First-principles data

DFT-r2SCAN gives a Zn atom (bonded to 4 O at 1.91 to 2.02 Å) (the higher in coupling of 2 such) in InGaZnO$_4$ (amorphous, low density, 5.24 g/cm³) (defect-free, quenched sample 7) (remark: such values missed their lab check; a learned potential made the glass) a ⁶⁷Zn C_Q of 15.3 MHz and a quadrupolar asymmetry parameter η$_Q$ of 0.74.